{"compound": "rhombohedral PtRhTe₃", "space_group": "R3̄m", "method": "Eliashberg theory (on r2SCAN's linear response, with PBEsol's spin-orbit correction)", "λ × mean-squared phonon energy [meV²]": 108.9, "logarithmic average phonon frequency ω_log in r2SCAN, including any spin-orbit correction [meV]": 8.6}
{"compound": "monoclinic Ba₁₂Pt₅Ag", "space_group": "C2/m", "method": "r²SCAN", "λ × mean-squared phonon energy [meV²]": 9.38, "Allen-Dynes logarithmic average frequency ω_ln calculated with the r2SCAN functional [meV]": 6.1}
{"compound": "orthorhombic TiGeSi", "space_group": "Cmcm", "method": "r²SCAN", "λ × mean-squared phonon energy [meV²]": 183, "logarithmic average phonon frequency ω_log in r2SCAN, including any spin-orbit correction [meV]": 27.1}
{"compound": "tetragonal Ac₄BiTe₃", "space_group": "I4/mmm", "method": "Eliashberg theory (on r2SCAN's linear response, with PBEsol's spin-orbit correction)", "λ × mean-squared phonon energy [meV²]": 32.3, "logarithmic average phonon frequency ω_log in r2SCAN, including any spin-orbit correction [meV]": 7.7}
{"compound": "monoclinic HfZrO", "space_group": "P2₁/c", "method": "r²SCAN", "λ × mean-squared phonon energy [meV²]": 172, "Allen-Dynes logarithmic average frequency ω_ln calculated with the r2SCAN functional [meV]": 19.9}
{"compound": "tetragonal YPt₇Ge₂", "space_group": "I4/mmm", "method": "r²SCAN", "λ × mean-squared phonon energy [meV²]": 38.5, "Allen-Dynes logarithmic average frequency ω_ln calculated with the r2SCAN functional [meV]": 11.8}
{"compound": "cubic Pt₇Cu", "space_group": "Fm3̄m", "method": "Eliashberg theory (on r2SCAN's linear response, with PBEsol's spin-orbit correction)", "λ × mean-squared phonon energy [meV²]": 80.3, "logarithmic average phonon frequency ω_log in r2SCAN, including any spin-orbit correction [meV]": 11.5}
{"compound": "orthorhombic Cu₇Ag", "space_group": "Pmmm", "method": "r²SCAN", "λ × mean-squared phonon energy [meV²]": 49.3, "logarithmic average phonon frequency ω_log in r2SCAN, including any spin-orbit correction [meV]": 16.6}
{"compound": "monoclinic CoNi₂Sn₄", "space_group": "C2/m", "method": "Eliashberg theory (on r2SCAN's linear response, with PBEsol's spin-orbit correction)", "λ × mean-squared phonon energy [meV²]": 93.4, "logarithmic average phonon frequency ω_log in r2SCAN, including any spin-orbit correction [meV]": 13.8}
{"compound": "monoclinic BaPt₂Sn₂", "space_group": "P2₁/m", "method": "Eliashberg theory (on r2SCAN's linear response, with PBEsol's spin-orbit correction)", "λ × mean-squared phonon energy [meV²]": 46.2, "logarithmic average phonon frequency ω_log in r2SCAN, including any spin-orbit correction [meV]": 7.7}
{"compound": "hexagonal Zr₃C₂S", "space_group": "P6₃/mmc", "method": "r²SCAN", "λ × mean-squared phonon energy [meV²]": 329, "logarithmic average phonon frequency ω_log in r2SCAN, including any spin-orbit correction [meV]": 33.6}
{"compound": "tetragonal SmCu₂Si₂", "space_group": "I4/mmm", "method": "r²SCAN", "λ × mean-squared phonon energy [meV²]": 164, "logarithmic average phonon frequency ω_log in r2SCAN, including any spin-orbit correction [meV]": 20.2}